Formula & Case & Functional & Hirshfeld charge of the tungsten atom [e] & Lowest Cl Hirshfeld atomic charge [e] & Most positive Hirshfeld charge on a single Cl atom [e] & q_Hirshfeld(C5H5N) [e] \\
\hline
gaseous WCl5(py)⁺ & singlet, cation of: pentachloro(pyridine)tungsten & ωB97X-D3(BJ) & 0.62 & -0.01 & 0.06 & 0.37 \\